First-principles data

According to ωB97M-V//ωB97X-D3(BJ), the gas-phase dissociative ionization e⁻ + Hf(MeCp)(NMe2)3 → Hf(NMe2)3 + MeCp⁺ + 2 e⁻ (remark: not checked against measurements; a ground state's spin is unsure) has a thermochemical threshold at 0 K of 12.42 eV.
At the DFT-r2SCAN level, SiO$_2$ (space group P3$_1$21, #152) (alpha-quartz form, loaded perpendicular to (10-10), transverse cell dimensions held constant) (remark: not checked against measurements) shows a theoretical strength as a fraction of the constrained modulus of 0.682.
According to LAK on r²SCAN geometries, an O atom (bonded to 1 In, 1 Ga and 1 Zn; 2.72 Å from the defect) at an O vacancy holding one H (charge +1; as H on metal; the missing O was bonded to 1 In, 1 Ga and 1 Zn; nearest metals Ga at 2.0 Å, In at 2.3 Å, Zn at 2.5 Å, Ga at 2.8 Å and Ga at 3.2 Å) in a-InGaZnO$_4$ (remark: such values missed their lab check; a learned potential made the glass) has a ¹⁷O quadrupole coupling constant (C_Q) of 5.79 MHz.
At the r²SCAN on HSE06 geometries level, a complex of an In substitutional and Fe in an interstitial position (In$_{Si}$–Fe$_{i}$) in diamond cubic Si (space group Fd-3m, #227) (charge +1, spin 2, about Cs symmetry, nucleus: Si with 4 Si at 2.34 to 2.40 Å and 1 Fe at 2.84 Å, 2.84 Å from the atom with the most spin, mean of 2 alike) shows a net unpaired spin inside the atomic Voronoi polyhedron of -0.003 electrons.